Simulation summary

When the formation of Ta(HI)NI3* from Ta(NH)I4* on the N-terminated (10-11) facet of ε-phase TaN is calculated with r2SCAN+rVV10//rev-vdW-DF2 (remark: this method puts whole depositions too far uphill), the Δ_rE for separately adsorbed species is 1.37 eV.